Simulation summary

CaGa$_2$BiAs [P2$_1$/m] by r2SCAN+rVV10 -> shear modulus 33 GPa, Young's modulus 82 GPa
TaRh6Sb [P4/mmm] by r2SCAN -> volume 14.8 Å³/atom
InI$_3$ [R$\bar{3}$] by HSEsol -> calculated least direct gap 2.73 eV, density 5.17 g/cm³, energy above competing phases -98 meV/atom [experiment: InI3 (P21/c): density = 4.68 g/cm³]
AuGaTiS$_4$ [P6$_3$mc] by r2SCAN+rVV10 -> formation energy -0.82 eV/atom
Be(NO3)F [P212121] by HSE06 -> calculated band gap 5.76 eV
LaNiO3 [R-3c], (11-20) surface by r2SCAN -> surface energy 1.29 J/m2
Ag$_2$RhF$_6$ [P4$_2$/mnm] by r2SCAN -> magnetic moment 0.11 μB/atom
GdCo$_2$Ga$_2$(001) slab [I4/mmm] by r2SCAN -> surface energy 1.38 J/m2
Cu$_{20}$Fe$_2$O$_{13}$ [R$\bar{3}$m] by r2SCAN+U -> calculated least direct gap 0.52 eV
CsZr2F9 [I4/mcm] by a learned potential, harmonic, on a structure that the potential relaxed and DFT didn't -> lowest optical phonon at Γ (negative if imaginary) by a learned potential -70 cm⁻¹, highest phonon at Γ without the LO shift by a learned potential 652 cm⁻¹, lowest phonon among the waves that double the cell (negative if imaginary) by a learned potential -70 cm⁻¹, most imaginary phonon (negative, or 0 if there is none) by a learned potential -70 cm⁻¹, top of the phonon spectrum by a learned potential 680 cm⁻¹
Ba$_2$BiCoO$_5$ [Ama2] by r2SCAN+U -> density 6.98 g/cm³, energy above competing phases 24 meV/atom
Ga$_4$As$_3$P [I$\bar{4}$2m] by r2SCAN -> magnetic moment 0.00 μB/atom
Co$_3$(AsO$_4$)$_2$ [P$\bar{1}$] by r2SCAN+U -> volume 12.2 Å³/atom
cubic BaCl$_2$ by diffusion Monte Carlo on cohesion (with LDA's fixed nodes, against r2SCAN+rVV10) -> correction by diffusion Monte Carlo to the cohesive energy -0.09 eV per atom
GaAlS$_3$ [Cc] by r2SCANh -> formation energy -1.06 eV/atom
CrAs(110) slab [P4/nmm] by r2SCAN -> surface energy 0.70 J/m2